Simulation summary

## amorphous In-Ga-Zn oxide (In:Ga:Zn = 5:1:6), H atom (neighbours Zn at 1.78 Å (which has 4 O), Zn at 1.91 Å (4 O), In at 2.09 Å (5 O), Zn at 2.15 Å (5 O); nearest O at 2.14 and 2.27 Å) with the most spin in its sphere at interstitial H (charge 0; as H on metal; nearest metals Zn at 1.8 Å, Zn at 1.9 Å, In at 2.1 Å, Zn at 2.1 Å and In at 3.2 Å)
HSE06 on r²SCAN geometries results
remark: a learned potential made the glass; the structure isn't a minimum in HSE06; this form is never the stable one in HSE06
¹H a_iso: 778 MHz
¹H hyperfine interaction along the principal axis of weakest coupling: 774 MHz
intermediate-magnitude principal value of the ¹H hyperfine tensor: 779 MHz
largest-magnitude principal value of the ¹H hyperfine tensor: 782 MHz

## a-Ga-Zn-O (cation ratio Ga:Zn = 1:1), H that isn't a hydroxyl's at an O vacancy holding one H (charge 0; with one electron trapped on metals)
LAK on r²SCAN geometries results
remark: not checked against measurements; a learned potential made the glass; such forms are almost never the stable ones; some sites may ionize in a larger cell
isotropic ¹H hyperfine coupling (mean over the 5 sites where it's bonded to 2 Zn): 28 MHz

## amorphous In-Ga-Zn-O (In:Ga:Zn = 1:3:6), H atom (neighbours Zn at 1.70 Å (which has 4 O), Zn at 1.70 Å (4 O); nearest O at 2.38 and 2.62 Å) at interstitial H (charge 0; as H on metal; nearest metals Zn at 1.7 Å, Zn at 1.7 Å, Zn at 2.6 Å, Zn at 3.3 Å and Ga at 3.4 Å)
HSE06 on r²SCAN geometries results
remark: a learned potential made the glass; the structure isn't a minimum in HSE06; this form is never the stable one in HSE06
¹H a_iso: 379 MHz
¹H hyperfine interaction along the principal axis of weakest coupling: 376 MHz
intermediate-magnitude principal value of the ¹H hyperfine tensor: 379 MHz
largest-magnitude principal value of the ¹H hyperfine tensor: 381 MHz

## low-density amorphous InGaZnO4 (4.75 g/cm³), H atom (neighbours In at 2.30 Å (which has 5 O); nearest O at 2.24 and 2.29 Å) with the most spin in its sphere at interstitial H (charge 0; as H on metal; nearest metals In at 2.3 Å, In at 2.5 Å, In at 2.6 Å, Ga at 2.7 Å and In at 2.8 Å)
HSE06 on r²SCAN geometries results
remark: a learned potential made the glass; the structure isn't a minimum in HSE06; this form is never the stable one in HSE06
¹H a_iso: 1178 MHz
¹H hyperfine interaction along the principal axis of weakest coupling: 1173 MHz
intermediate-magnitude principal value of the ¹H hyperfine tensor: 1179 MHz
largest-magnitude principal value of the ¹H hyperfine tensor: 1181 MHz

## amorphous In-Ga-Zn-O (In:Ga:Zn = 1:4:1), H atom (neighbours Zn at 2.04 Å (which has 5 O), Ga at 2.14 Å (5 O); nearest O at 2.18 and 2.36 Å) with the most spin in its sphere at interstitial H (charge 0; as H on metal; nearest metals Zn at 2.0 Å, Ga at 2.1 Å, Ga at 2.6 Å, Ga at 2.9 Å and Ga at 3.2 Å)
LAK on r²SCAN geometries results
remark: a learned potential made the glass; this form is never the stable one in HSE06
¹H a_iso: 1141 MHz
¹H hyperfine interaction along the principal axis of weakest coupling: 1136 MHz
intermediate-magnitude principal value of the ¹H hyperfine tensor: 1142 MHz
largest-magnitude principal value of the ¹H hyperfine tensor: 1144 MHz

## amorphous Ga-Zn oxide (Ga:Zn = 5:1), H atom (neighbours Ga at 1.57 Å (which has 3 O); nearest O at 2.26 and 2.42 Å) at an O vacancy holding one H (charge 0; as H on metal; the missing O was bonded to 2 Ga and 1 Zn; nearest metals Ga at 1.7 Å, Ga at 1.8 Å, Zn at 2.4 Å, Ga at 2.9 Å and Ga at 3.1 Å)
r²SCAN results
remark: not checked against measurements; a learned potential made the glass; this form is never the stable one in HSE06
¹H a_iso: 4.3 MHz
¹H hyperfine interaction along the principal axis of weakest coupling: 2.4 MHz
intermediate-magnitude principal value of the ¹H hyperfine tensor: 2.9 MHz
largest-magnitude principal value of the ¹H hyperfine tensor: 7.5 MHz

## a-Ga-Zn-O (cation ratio Ga:Zn = 1:5), H atom (neighbours Zn at 1.67 Å (which has 3 O), Zn at 1.78 Å (4 O); nearest O at 2.46 and 2.71 Å) at interstitial H (charge 0; as H on metal; nearest metals Zn at 1.7 Å, Zn at 1.8 Å, Zn at 3.1 Å, Zn at 3.3 Å and Ga at 3.3 Å)
HSE06 on r²SCAN geometries results
remark: a learned potential made the glass; the structure isn't a minimum in HSE06; this form is never the stable one in HSE06
¹H a_iso: 461 MHz
¹H hyperfine interaction along the principal axis of weakest coupling: 460 MHz
intermediate-magnitude principal value of the ¹H hyperfine tensor: 460 MHz
largest-magnitude principal value of the ¹H hyperfine tensor: 462 MHz

## amorphous In-Ga-Zn-O (In:Ga:Zn = 1:3:2), H atom (nearest O at 0.990 and 2.41 Å; its O has Ga at 1.96 Å (which has 5 O), In at 2.18 Å (6 O), Zn at 2.29 Å (5 O)) at an O vacancy holding two H (charge +1; as one H on metal and a hydroxyl; the missing O was bonded to 2 Ga and 2 Zn; nearest metals Zn at 1.7 Å, Ga at 1.9 Å, Ga at 2.3 Å, Zn at 2.5 Å and Ga at 3.4 Å)
LAK on r²SCAN geometries results
remark: not checked against measurements; a learned potential made the glass; it may ionize in a larger cell; this form is never the stable one in HSE06
¹H a_iso: -22.7 MHz
¹H hyperfine interaction along the principal axis of weakest coupling: 26.2 MHz
intermediate-magnitude principal value of the ¹H hyperfine tensor: -44.4 MHz
largest-magnitude principal value of the ¹H hyperfine tensor: -50.0 MHz

## a-In-Ga-O (cation ratio In:Ga = 1:1), H atom (nearest O at 0.968 and 2.16 Å; its O has Ga at 2.15 Å (which has 5 O), Ga at 2.17 Å (5 O), In at 2.31 Å (5 O)) at interstitial H (charge 0; as a hydroxyl; nearest metals Ga at 2.4 Å, Ga at 2.6 Å, In at 2.7 Å, In at 2.8 Å and Ga at 2.8 Å)
LAK on r²SCAN geometries results
remark: not checked against measurements; a learned potential made the glass; this form is never the stable one in HSE06
¹H a_iso: -6.9 MHz
¹H hyperfine interaction along the principal axis of weakest coupling: 1.3 MHz
intermediate-magnitude principal value of the ¹H hyperfine tensor: -5.4 MHz
largest-magnitude principal value of the ¹H hyperfine tensor: -16.6 MHz

## amorphous In-Ga-Zn-O (In:Ga:Zn = 3:2:1), H atom (neighbours Ga at 1.91 Å (which has 4 O), In at 2.43 Å (4 O); nearest O at 2.13 and 2.41 Å) with the most spin in its sphere at interstitial H (charge 0; as H on metal; nearest metals Ga at 1.9 Å, In at 2.4 Å, In at 2.5 Å, In at 2.6 Å and Ga at 2.9 Å)
LAK on r²SCAN geometries results
remark: a learned potential made the glass; this form is never the stable one in HSE06
¹H a_iso: 1050 MHz
¹H hyperfine interaction along the principal axis of weakest coupling: 1044 MHz
intermediate-magnitude principal value of the ¹H hyperfine tensor: 1049 MHz
largest-magnitude principal value of the ¹H hyperfine tensor: 1055 MHz

## a-In-Ga-O (cation ratio In:Ga = 1:5), H atom (neighbours Ga at 1.68 Å (which has 4 O), In at 2.00 Å (5 O); nearest O at 2.52 and 2.54 Å; H at 2.20 Å) at an O vacancy holding two H (charge +1; as two H on metals; the missing O was bonded to 1 In and 3 Ga; nearest metals Ga at 2.1 Å, Ga at 2.3 Å, In at 2.3 Å, Ga at 2.9 Å and In at 3.6 Å)
LAK on r²SCAN geometries results
remark: a learned potential made the glass; the structure isn't a minimum in HSE06; this form is never the stable one in HSE06
¹H a_iso: 73.6 MHz
¹H hyperfine interaction along the principal axis of weakest coupling: 68.7 MHz
intermediate-magnitude principal value of the ¹H hyperfine tensor: 71.4 MHz
largest-magnitude principal value of the ¹H hyperfine tensor: 80.8 MHz

## amorphous In-Ga-Zn-O (In:Ga:Zn = 1:1:4), H atom (neighbours Zn at 1.78 Å (which has 4 O), Zn at 1.79 Å (3 O); nearest O at 2.38 and 2.42 Å) with the most spin in its sphere at interstitial H (charge 0; as H on metal; nearest metals Zn at 1.8 Å, Zn at 1.8 Å, Ga at 3.1 Å, In at 3.1 Å and Zn at 3.2 Å)
HSE06 on r²SCAN geometries results
remark: a learned potential made the glass; the structure isn't a minimum in HSE06; this form is never the stable one in HSE06
¹H a_iso: 789 MHz
¹H hyperfine interaction along the principal axis of weakest coupling: 786 MHz
intermediate-magnitude principal value of the ¹H hyperfine tensor: 789 MHz
largest-magnitude principal value of the ¹H hyperfine tensor: 791 MHz

## glassy Ga2O3, H atom (neighbours Ga at 1.69 Å (which has 4 O), Ga at 1.93 Å (3 O), Ga at 2.06 Å (3 O); nearest O at 2.42 and 2.46 Å) at an O vacancy holding one H (charge 0; as H on metal; the missing O was bonded to 3 Ga; nearest metals Ga at 1.6 Å, Ga at 1.8 Å, Ga at 2.0 Å, Ga at 3.2 Å and Ga at 3.4 Å)
r²SCAN results
remark: not checked against measurements; a learned potential made the glass; this form is never the stable one in HSE06
¹H a_iso: 147 MHz
¹H hyperfine interaction along the principal axis of weakest coupling: 133 MHz
intermediate-magnitude principal value of the ¹H hyperfine tensor: 135 MHz
largest-magnitude principal value of the ¹H hyperfine tensor: 171 MHz

## a-Ga-Zn-O (cation ratio Ga:Zn = 1:2), H atom (neighbours Zn at 1.73 Å (which has 4 O), Zn at 1.92 Å (4 O); nearest O at 2.49 and 2.51 Å) with the most spin in its sphere at interstitial H (charge 0; as H on metal; nearest metals Zn at 1.7 Å, Zn at 1.9 Å, Zn at 2.9 Å, Zn at 3.0 Å and Ga at 3.1 Å)
HSE06 on r²SCAN geometries results
remark: a learned potential made the glass; this form is never the stable one in HSE06
¹H a_iso: 812 MHz
¹H hyperfine interaction along the principal axis of weakest coupling: 810 MHz
intermediate-magnitude principal value of the ¹H hyperfine tensor: 812 MHz
largest-magnitude principal value of the ¹H hyperfine tensor: 813 MHz

## amorphous In-Ga-Zn-O (In:Ga:Zn = 2:3:1), H atom (neighbours Ga at 1.84 Å (which has 4 O), In at 2.03 Å (4 O); nearest O at 2.48 and 2.62 Å) at an O vacancy holding one H (charge 0; as H on metal; the missing O was bonded to 1 In and 2 Ga; nearest metals In at 1.8 Å, Ga at 1.9 Å, Ga at 2.4 Å, Zn at 2.8 Å and In at 3.0 Å)
r²SCAN results
remark: not checked against measurements; a learned potential made the glass; this form is never the stable one in HSE06
¹H a_iso: 297 MHz
¹H hyperfine interaction along the principal axis of weakest coupling: 290 MHz
intermediate-magnitude principal value of the ¹H hyperfine tensor: 293 MHz
largest-magnitude principal value of the ¹H hyperfine tensor: 307 MHz

## amorphous In-Ga-Zn-O (In:Ga:Zn = 2:1:1), H atom (neighbours Zn at 1.69 Å (which has 4 O), In at 2.07 Å (5 O); nearest O at 2.32 and 2.45 Å) at interstitial H (charge 0; as H on metal; nearest metals Zn at 1.7 Å, In at 2.1 Å, Zn at 2.6 Å, In at 2.8 Å and In at 3.0 Å)
LAK on r²SCAN geometries results
remark: a learned potential made the glass; the structure isn't a minimum in HSE06; this form is never the stable one in HSE06
¹H a_iso: 543 MHz
¹H hyperfine interaction along the principal axis of weakest coupling: 540 MHz
intermediate-magnitude principal value of the ¹H hyperfine tensor: 542 MHz
largest-magnitude principal value of the ¹H hyperfine tensor: 546 MHz